DFT results

Task: estimate the HSE06 result for the Fe-Ga pair (Fe_{i}–Ga_{Si}) in Si (silicon) (charge +1, spin 2, about Cs symmetry, nucleus: Si with 4 Si at 2.36 to 2.42 Å and 1 Fe at 2.72 Å, 2.72 Å from the atom with the most spin) (remark: the isotropic part lacks core polarization).
Answer: isotropic ²⁹Si hyperfine parameter A_iso -6.12 MHz and ²⁹Si anisotropic hyperfine parameter b (with A∥ = a + 2b) -1.40 MHz

Task: estimate the DD-PBE0 on HSE06 geometries result for the O-C pair (O_{i}–C_{i}) in 4H-silicon carbide (4H polytype, charge +1, spin 1/2, about Cs symmetry, nucleus: Si with 4 C at 1.85 to 1.89 Å, 2.46 Å from the atom with the most spin, mean of 2 alike) (remark: the isotropic part lacks core polarization).
Answer: isotropic ²⁹Si hyperfine parameter A_iso -35.7 MHz and ²⁹Si anisotropic hyperfine parameter b (with A∥ = a + 2b) -4.07 MHz